First-principles data

amorphous ternary oxide containing indium and zinc in a mole ratio of 1 to 5, Zn atom (bonded to 4 O at 1.92 to 2.11 Å), pristine structure from quench run 1
functional: HSE06 on r2SCAN geometries
remark: such values missed their lab check; a learned potential made the glass
quadrupole coupling C_Q of ⁶⁷Zn: 30.3 MHz

amorphous In-Ga-Zn-O (In:Ga:Zn = 4:2:3), Zn atom (bonded to 5 O; 2.64 Å from the defect) at interstitial H (charge +1; as a hydroxyl; nearest metals Zn at 2.3 Å, In at 2.6 Å, In at 2.6 Å, Zn at 2.6 Å and In at 3.0 Å)
functional: r2SCAN
remark: such values missed their lab check; a learned potential made the glass; the structure isn't a minimum in HSE06; includes a lasting rearrangement of the glass
quadrupole coupling C_Q of ⁶⁷Zn: 24.1 MHz
field-gradient asymmetry η: 0.32